First-principles data

SrTe2 [Pnma] / r²SCAN+rVV10 / mean net atomic charge of Sr from Bader analysis 1.46 e / mean net atomic charge of Te from Bader analysis -0.73 e